## Y3Sc7Pt4 (C2/m)
r2SCAN results
nearest neighbours (Sc–Pt): 2.71 Å
nearest neighbours (Y–Pt): 3.06 Å